Simulation summary

Calculations on Nb2Ni5 [Ibam, #72] with linear response in LDA yield a Stoner factor (maximum value) of 0.56.
Calculations on C2CdTi3 [P63/mmc, #194] (element: Cd, at: M) with r2SCAN, harmonic yield an RMS displacement of Cd along one axis at 0 K (r2SCAN) of 0.0408 Å and an RMS displacement of Cd along one axis at 298 K (r2SCAN) of 0.092 Å.
Calculations on AgCsTe3 [C2/c, #15] with perturbation theory (r2SCAN) yield a high-frequency dielectric constant used as input to AMSET of 11.4.
Calculations on Pr3Sn5 [Cmcm, #63] with linear response in r2SCAN yield an electron-phonon coupling constant λ (r2SCAN) of 1.14.
With r2SCAN, we obtain for AuPb (11-20) [P63/mmc, #194] a work function φ of 4.11 eV.
Calculations on wurtzite-stannite CdCu2GeS4 (temperature: 300) with PBEsol yield a c-axis lattice thermal conductivity at 300 K (BTE, PBEsol) of 5.35 W/(m·K).
With HSE06, we obtain for CaO6Sr5 [C2/m, #12] a κL along the highest-κL direction (BTE, HSE06, 300 K) of 6.55 W/(m·K).
With harmonic phonons (r2SCAN+U, with PBEsol+U's Born charges), we obtain for O4RuSr [I41/a, #88] a lowest optical phonon frequency at Γ from r2SCAN+U (negative if imaginary) of 73 cm^-1, a r2SCAN+U maximum zone-center phonon frequency without the nonanalytic correction of 847 cm^-1, a wavenumber of the softest cell-doubling mode from r²SCAN+U (negative when imaginary) of 48 cm^-1, an imaginary soft-mode frequency from r2SCAN with a Hubbard U correction (most negative value, 0 if none) of 0 cm^-1, an upper limit of the r²SCAN+U phonon spectrum of 847 cm^-1 and an average phonon frequency (r2SCAN+U) of 323 cm^-1.
Calculations on inverse spinel Zn2SnO4 [Imma] with HSE06 with spin-orbit coupling where it matters, at 300 K yield a HSE06 density-of-states hole mass mdh of 6.73 m_e.
Calculations on Zn2Sn2AsP3 [C2] (temperature: 300, mass of: As, mass: 31.0) with Boltzmann equation in the hybrid HSE06, with As's mass set to 31 yield a wave-like tunneling fraction of κL at 300 K from the HSE06 Boltzmann transport equation with one element's atomic mass altered of 0.23 %, a relative contribution of four-phonon processes to the scattering of heat-carrying modes at 300 K, from the HSE06 Boltzmann transport equation with the atomic mass of one element modified of 14.5 %, a Λ50% of κL accumulation (300 K, BTE, HSE06, one element's mass changed) of 425.9 nm, a HSE06 phonon BTE thermal conductivity in the a direction at 300 K with a modified mass for one atomic species of 36.75 W/(m·K), a HSE06 phonon thermal conductivity in the b direction at 300 K from Boltzmann transport theory with one element's mass artificially altered of 32.07 W/(m·K) and a HSE06 phonon thermal conductivity in the c direction at 300 K from the Boltzmann transport equation with the mass of one atomic species changed of 34.54 W/(m·K).
Calculations on Ca4Se3 [R-3m, #166] with r2SCAN+rVV10 yield a theoretical band-gap energy of 0.00 eV.
With r2SCAN, we obtain for Mg2O12Zr5 (112) [P-1, #2] a surface energy σ of 0.94 J/m2.
Calculations on BaCuDyTe3 [Cmcm, #63] with r2SCAN yield an enthalpy of formation of -1.48 eV atom⁻¹.
With r2SCAN+rVV10, we obtain for B2Li2S5 [Cmcm, #63] an enthalpy of formation of -0.82 eV atom⁻¹.
Calculations on Ga3Sc2 [Fdd2, #43] with r2SCAN yield a root mean square Fermi velocity of 3.23 10⁵ m/s, a plasma energy along the a direction of 3.50 eV, an ωp,b of 2.40 eV and a plasma frequency ωp along c of 3.37 eV.
Calculations on AgAsHgO4 (010) [Cmcm, #63] with r2SCAN (remark: perhaps lowered by a distortion) yield a surface energy σ of 0.49 J/m2.
With the Bethe-Salpeter equation (on r2SCAN's bands, from G0W0's gap), we obtain for ilmenite-type ZnTiO3 [R-3] a theoretical optical gap (first bright exciton, based on the G₀W₀ band gap) of 4.68 eV.
With r2SCAN, we obtain for Ga2Se5 (121) [I4/m, #87] a surface energy σ of 0.23 J/m2.
With r2SCAN, we obtain for Cu2CdSnTe2S2 [C2] (temperature: 300) a lattice contribution to the thermal conductivity at 300 K, maximized over direction (Boltzmann equation, r2SCAN functional) of 4.23 W/(m·K), an average lattice thermal conductivity κL at 300 K without isotope scattering (Boltzmann transport equation, r2SCAN) of 4.03 W/(m·K), a r2SCAN four-phonon scattering fraction for heat-carrying modes at 300 K of 15 %, a Λ50 at 300 K (phonon BTE, r2SCAN) of 113.8 nm, an aa component of the lattice thermal conductivity tensor at 300 K (BTE with r2SCAN force constants) of 3.89 W/(m·K) and a κph(300 K) parallel to b from the Peierls–Boltzmann equation at the r²SCAN level of 4.17 W/(m·K).
With r2SCAN, we obtain for GaRhSc2 [P4/mmm, #123] an atomic volume of 17.7 Å³ per atom.
With r2SCAN, we obtain for kesterite Cu2Se4SnZn a density ρ of 5.63 g/cm³, a formation energy ΔEcp relative to the most competing phases of 6 meV/atom and a cohesive energy of the solid of 3.30 eV atom⁻¹. When Cu2Se4SnZn (I-4) is measured, the density is 5.68 g/cm³ (tetragonal, experimental).
Calculations on ScNi2Al [Fm-3m] with r2SCAN yield an atomic volume of 13.6 Å³ per atom.
Calculations on HIMgS [P63mc, #186] with an optimally tuned hybrid (PBE-based) yield a tuned SR EXX fraction of 50.3 % and a mean-square spread of the Wannier orbital chosen for optimal tuning of 2.89 Å².
With r2SCAN, we obtain for TiCr2AlC2 [P63/mmc] a density ρ of 5.04 g/cm³, a formation energy ΔEcp relative to the most competing phases of -10 meV/atom, a cohesive energy of the solid of 5.51 eV atom⁻¹ and a N(EF) of 0.37 per eV per atom. When it is measured, the density is 5.04 g/cm³ (ceramic).